Computed values

Compound & Space group & System & Method & Result \\
\hline
tetragonal Ga$_2$Ag$_2$Y & I4/mmm & - & PET-MAD-S 1.6 (machine-learned potential) & lowest Γ-point phonon frequency excluding acoustic modes (imaginary reported as negative) 84.53 cm-1 \\
PtPdSe4 & P21/c & +4.5% biaxial strain in the (001) plane, other dimensions held & rVV10 & lowest Γ-point phonon frequency excluding acoustic modes (imaginary reported as negative) 16.72 cm-1 \\
monoclinic Al$_4$ScLuS$_8$ & C2/m & - & r²SCAN & lowest Γ-point phonon frequency excluding acoustic modes (imaginary reported as negative) 88.58 cm-1 \\
triclinic CsB$_3$S$_5$ & P1 & - & r²SCAN & lowest Γ-point phonon frequency excluding acoustic modes (imaginary reported as negative) 53.79 cm-1; average high-frequency dielectric constant 3.805; static refractive index n(0) averaged over directions 1.951 \\